Simulation summary

When the point defect Fᵢ in tetragonal Al₂Cu in I4/mcm (energetically preferred site, F with 2 neighboring Al, referenced to F₂ gas) is calculated with r2SCAN+rVV10 on rescaled r2SCAN geometries (remark: not checked against measurements), the heat of solution without zero-point correction is -3.22 eV and the E_sol incl. r2SCAN ZPE is -3.19 eV.
When the reaction SiH3I* → SiH3* + I* on Ni-terminated δ-Ni2Si(100) (axes b < a < c) is calculated with rev-vdW-DF2 (remark: not checked against measurements), the reaction energy at infinite separation of the adsorbed species is -0.89 eV.
We ran scalar-relativistic r2SCAN on an isolated pair of neutral Se and Au atoms (lowest electronic state found, classical scattering by the repulsive part of the potential, by centre-of-mass energy) (remark: not checked against measurements) and found that its elastic momentum-transfer cross section Qm at 100 eV is 4.83 Å², its elastic momentum-transfer cross section Qm at 300 eV is 3.20 Å², its elastic momentum-transfer cross section Qm at 1000 eV is 1.83 Å² and its elastic momentum-transfer cross section Qm at 3000 eV is 1.01 Å².
We ran r2SCAN+rVV10 on wurtzite AlN:Mg,Zr (12.5 cation% Mg, 12.5 cation% Zr, substituted only in every second basal plane) (no applied stress or strain, modeled with an Al₃₆Mg₆Zr₆N₄₈ cell) and found that its volume per cation is 22.44 Å³, its axial ratio c/a is 1.584 and its ū (cell-averaged internal parameter) is 0.3849.
When the point defect Sb_{N} in β-Si₃N₄ (+1 charge state, spin-1/2, at the N site with 3 Si neighbors at an average distance of 1.74 Å, near-Cs symmetry) is calculated with PBEsol on HSE06 geometries (remark: this charge is never the stable one), the integrated spin density summed over all N sites is 0.45 electrons, the integrated spin density summed over all Sb sites is 0.32 electrons and the integrated spin density summed over all Si sites is 0.23 electrons.
When gaseous SiMe3(vinyl) (name: vinyltrimethylsilane) is calculated with ωB97M-V//ωB97X-D3(BJ) (remark: not checked against measurements), the vertical ionization potential is 9.71 eV and the adiabatic ionization potential is 9.09 eV.
When the gas-phase dissociative electron attachment e⁻ + InH2(OiPr) → InH(OiPr) + H⁻ is calculated with r2SCAN-D4//ωB97X-D3(BJ) (remark: not checked against measurements), the thermochemical reaction threshold ΔE(0 K) is 2.10 eV.
When a Ga atom (neighbours O at 1.86, 1.89, 1.89 and 1.93 Å; H at 1.82 Å; nearest metal Zn at 2.87 Å; 1.82 Å from the defect) at an O vacancy holding two H (charge +2; as one H on metal and a hydroxyl; the missing O was bonded to 1 In and 3 Zn; nearest metals Zn at 1.7 Å, Zn at 2.2 Å, Zn at 2.2 Å, In at 2.5 Å and Zn at 3.0 Å) in In-Ga-Zn oxide (amorphous, 2:1:3 metal atomic ratio) is calculated with DFT (r2SCAN) (remark: such values missed their lab check; a learned potential made the glass), the ⁷¹Ga C_Q is -9.5 MHz and the asymmetry parameter η of the electric field gradient tensor is 0.44.
We ran r2SCAN ΔSCF on r2SCAN+rVV10 geometries on a C atom (bonded to 3 H and Al; one of 3 alike) of intact adsorbed AlMe3 on NH₂-terminated AlN(0001) with NH₃ replacing NH₂ on one in four of the top Al atoms (coverage 1.00 × 10¹⁴ cm⁻²) (remark: its lab check passed, but had no case like this; the slab has an unscreened polarization field; the slab's own field lowers the top's lines by roughly 0.55 eV against the substrate's) and found that its C 1s BE (vs. E_vac of the adsorbate-free surface, one-point calibration to experiment) is 287.02 eV.
We ran DFT (r2SCAN) on a Zn atom (bonded to 4 O at 1.96 to 2.08 Å) in In-Ga-Zn oxide (amorphous, 4:2:3 metal atomic ratio) (quenched sample no. 5, free of defects) (remark: such values missed their lab check; a learned potential made the glass) and found that its ⁶⁷Zn quadrupole coupling constant (C_Q) is -19.5 MHz and its asymmetry parameter η of the electric field gradient tensor is 0.48.
We ran DFT (r2SCAN) on an O vacancy holding one H (charge 0; as H on metal; the missing O was bonded to 3 Ga; nearest metals Ga at 1.7 Å, Ga at 2.0 Å, Ga at 2.2 Å, Ga at 3.0 Å and Ga at 3.4 Å) in amorphous Ga₂O₃ (remark: not checked against measurements; a learned potential made the glass; this form is never the stable one in HSE06) and found that its In, Ga and H hyperfine-induced ESR width (SD of the full spectrum about its centre) is 73.6 mT, its residual In, Ga and H hyperfine-induced ESR width without the dominant nucleus (SD of the full spectrum about its centre) is 45.5 mT and its unpaired-spin participation ratio relative to the cell size (about 180 atoms) is 0.050.
We ran ωB97X-D3(BJ) on gaseous MoO(SiHCl2)Cl3 and found that its electric dipole moment is 0.39 D.
When a Ga atom (bonded to 6 O at 1.87 to 2.24 Å) in In-Ga-Zn oxide (amorphous, 2:1:1 metal atomic ratio) (quenched sample no. 1, free of defects) is calculated with r2SCAN with semicore states (remark: such values missed their lab check; a learned potential made the glass), the ⁷¹Ga C_Q is 8.9 MHz.
When SiMe3(NEt2) adsorbed on bare Cu2O(111) (coverage 0.81 per nm², intact) is calculated with RPBE-D3//r2SCAN+rVV10 (remark: not checked against measurements; the surface is metastable, as it has a lower form), the adsorption energy, negative when adsorption is favourable is -1.80 eV.
When an O atom (neighbours Ga at 1.90 Å (which has 4 O), Zn at 2.05 Å (4 O), In at 2.16 Å (5 O), In at 2.30 Å (6 O)) in amorphous InGaZnO₄ (quenched sample no. 3, free of defects) is calculated with HSE06 ΔSCF on r2SCAN geometries (remark: not checked against measurements; a learned potential made the glass), the O 1s binding energy relative to the average for oxygen in the defect-free film is 0.29 eV.
When the gas-phase dissociation Ir(thd)(CO)2 → Ir(thd)(CO) + CO (thd: 2,2,6,6-tetramethyl-3,5-heptanedionato) is calculated with B2GP-PLYP-D3(BJ)//ωB97X-D3(BJ) (remark: not checked against measurements), the bond dissociation energy at 0 K is 3.17 eV.